{"formula": "clean RuAl(110)", "case": "surface Ru atom (bonded to 6 Al and 4 Ru, and to N of the adsorbate; 0.2 Å above the adsorbate-free surface's top heavy atom) beside intact adsorbed tBuNH2, coverage 1.00 per nm²", "xc": "r2SCAN ΔSCF on r2SCAN+rVV10 geometries", "remark": "its lab check passed, but had no case like this", "ΔE_B(Ru 3d5/2) relative to the substrate line [eV]": 0.20, "ΔBE_initial(Ru 3d5/2) vs. substrate peak [eV]": 0.32, "Ru 3d5/2 final-state shift vs. the substrate line [eV]": -0.12}